Within r2SCAN shifted to the HSE06 gap, YBi15O24 in Pm is found to have a threshold energy for direct absorption of 1 per micrometer of 2.97 eV, a computed absorption onset relative to the band gap of 0.41 eV, a threshold energy for direct absorption of 10 per micrometer of 3.89 eV, an α_dir(589 nm) of 0.00 per μm and a maximum theoretical PV efficiency for a 0.5-micrometer-thick absorber (direct absorption only) of 4.7 %. Within r2SCAN meta-GGA, La2Co5B4 in C2/m is found to have a computed E_g of 0.00 eV. Within r2SCAN+rVV10, KSrBi in Pnma is found to have a bulk elastic modulus of 20 GPa. BaSrAs4 in Pm was studied in r2SCAN+rVV10, where its EFG V_zz (Ba) equals 4.44 ×10²¹ V/m², its EFG asymmetry parameter η at the Ba site equals 0.69, its magnitude of e²qQ/h at the Ba site equals 25.3 MHz, its highest ν_NQR(Ba) equals 13.6 MHz, its EFG V_zz (Sr) equals -1.45 ×10²¹ V/m² and its EFG asymmetry parameter η at the Sr site equals 0.87. Within r2SCAN+rVV10, Na2(NH3)8P3H3 in P21/m is found to have an electron effective mass of 0.89 m_0. ZnNiSnO4 in Imma was studied in r2SCAN+U, where its elastic stiffness constant C44 equals 94.9 GPa, its elastic stiffness constant C55 equals 77.7 GPa and its elastic stiffness constant C66 equals 52.1 GPa. Ti5Ru4Au in P4/mmm was studied in r2SCAN meta-GGA, where its elastic stiffness constant C11 equals 382 GPa, its elastic stiffness constant C12 equals 110 GPa, its elastic stiffness constant C13 equals 149 GPa, its elastic stiffness constant C33 equals 287 GPa, its elastic stiffness constant C44 equals 84.6 GPa and its elastic stiffness constant C66 equals 76.0 GPa. Ba2HgThS5 in Cmc21 was studied in r2SCAN+rVV10, where its average Bader volume of Ba equals 26.3 Å^3, its average Bader volume of Hg equals 23.9 Å^3, its average Bader volume of Th equals 20.9 Å^3 and its average Bader volume of S equals 29.6 Å^3. TaFeNiRu in Pmmm was studied in r2SCAN meta-GGA, where its intraband plasma frequency equals 4.77 eV, its root-mean-square Fermi velocity equals 4.95 ×10⁵ m/s, its ρ·λ equals 11.4 ×10⁻¹⁶ Ω m², its minimum plasma frequency equals 4.43 eV, its ħω_p (max) equals 5.04 eV and its ρλ product along the best axis equals 10.0 ×10⁻¹⁶ Ω m². Within r2SCAN meta-GGA, Mn4Pd5Pt in C2/m is found to have an average Mn Bader charge of 0.88 e, an average Pd Bader charge of -0.53 e and an average Pt Bader charge of -0.89 e. Within r2SCAN meta-GGA, La2CoNiSn4 in Amm2 is found to have a magnitude of e²qQ/h at the Ni site of 5.49 MHz and a highest ν_NQR(Ni) of 2.75 MHz. Within r2SCAN+rVV10, CrHf3S8 in R-3m is found to have a DOS at the Fermi level (SOC included) of 0.48 per eV per atom and a cohesive energy including spin-orbit coupling of 5.42 eV/atom. Y3Au4Sn2Si2 in Immm was studied in r2SCAN meta-GGA, where its cell volume per atom equals 21.1 Å³ per atom. Within r2SCAN meta-GGA, Rh5AgIn4 in P4/mmm is found to have an EFG V_zz (Ag) of 0.70 ×10²¹ V/m² and an EFG asymmetry parameter η at the Ag site of 0.00. WFe2Pt in I-4m2 was studied in r2SCAN meta-GGA, where its computed electronic band gap E_g with SOC included equals 0.00 eV. Within r2SCAN+rVV10, La2ZnSb in Amm2 is found to have a 5d orbital population per La atom (occupied states) of 2.3, an occupied La 5d band center relative to the Fermi level of -1.68 eV, a 4f orbital population per La atom (occupied states) of 0.1, an occupied La 4f band center relative to the Fermi level of -1.59 eV, a 3d orbital population per Zn atom (occupied states) of 9.9 and an occupied Zn 3d band center relative to the Fermi level of -7.26 eV.